a-Al$_2$O$_3$ functionalized with OH at 7.2 groups/nm², surface Al atom (bonded to 5 O, and to F of the adsorbate; 2.0 Å below the adsorbate-free surface's top heavy atom) beside intact adsorbed SiMe3F, surface coverage 0.90 nm⁻² / r2SCAN ΔSCF on r2SCAN+rVV10 geometries (remark: its lab check passed, but had no case like this; one small patch, and a learned potential made the glass; the surface is metastable, as it has a lower form; its calibration, in a metal, may not carry over) / Al 2p3/2 core ionization energy (relative to the vacuum level of the surface with no adsorbate, calibrated using one experimental peak) 80.12 eV